Calculated properties

h-BN (P63/mmc), B on N's site, at the measured lattice, charge -1, spin 1/2, about C3v symmetry, nucleus: B with 3 N at 1.45 Å, 2.87 Å from the atom with the most spin by r2SCAN on HSE06 geometries (remark: in a test radical the isotropic part was over 25% off the all-electron value) => isotropic hyperfine parameter a for ¹¹B -1.41 MHz, ¹¹B anisotropic hyperfine constant b (A∥ = a + 2b) 0.76 MHz